| compound | symmetry | theory | incompressibility [GPa] |
|---|---|---|---|
| orthorhombic Bi₂Se₂S | Pnma, no. 62 | r2SCAN+rVV10 | 36 |
| NaFe4As12 | Im-3 | r2SCAN meta-GGA | 105 |
| V4SiC2 | Cmcm | r2SCAN meta-GGA | 242 |
| hexagonal GaAlTe₂ | P6̄m2, no. 187 | r2SCAN+rVV10 | 26 |
| wadeite (K₂ZrSi₃O₉) | - | r2SCAN meta-GGA | 69 |
| rhombohedral GaSiP | R3m, no. 160 | r2SCAN meta-GGA | 89 |
| monoclinic Ba₃Si₂As₄ | C2/c, no. 15 | r2SCAN meta-GGA | 41 |
| tetragonal TiVCu | P4/nmm, no. 129 | r2SCAN meta-GGA | 128 |